DFT results

With the Bethe-Salpeter equation (on r2SCAN's bands), we obtain for monoclinic B2 F4 H4 Na2 (No. 5) a total oscillator strength of the first bright exciton of 2.27 per nm³, a height of the lowest singlet exciton above the lowest triplet of 304.8 meV, a best-polarised oscillator strength of the first bright exciton of 6.8 per nm³, a binding energy of the lowest singlet exciton by the Bethe-Salpeter equation of 1.656 eV, a height of the first bright exciton above the lowest singlet of 55 meV and a separation of the lowest singlet from the first that isn't dark of 0.000 meV.

Calculations on monoclinic Ag1 Hg1 O4 V1 (No. 5) with the Bethe-Salpeter equation (on r2SCAN's bands) yield a total oscillator strength of the first bright exciton of 0.24 per nm³, a height of the lowest singlet exciton above the lowest triplet of 69.9 meV, a best-polarised oscillator strength of the first bright exciton of 0.7 per nm³, a binding energy of the lowest singlet exciton by the Bethe-Salpeter equation of 0.553 eV and a height of the first bright exciton above the lowest singlet of 0.000 meV.

Calculations on AsOCl (P21/c) with the Bethe-Salpeter equation (on r2SCAN's bands) yield a total oscillator strength of the first bright exciton of 3.32 per nm³, a best-polarised oscillator strength of the first bright exciton of 10.0 per nm³, a binding energy of the lowest singlet exciton by the Bethe-Salpeter equation of 0.668 eV and a height of the first bright exciton above the lowest singlet of 0.000 meV.

Calculations on K2Mg2O3 (P21/c) with the Bethe-Salpeter equation (on r2SCAN's bands) yield a total oscillator strength of the first bright exciton of 0.16 per nm³, a height of the lowest singlet exciton above the lowest triplet of 97.5 meV, a best-polarised oscillator strength of the first bright exciton of 0.5 per nm³, a binding energy of the lowest singlet exciton by the Bethe-Salpeter equation of 0.711 eV, a height of the first bright exciton above the lowest singlet of 0.000 meV and a separation of the lowest singlet from the first that isn't dark of 0.000 meV.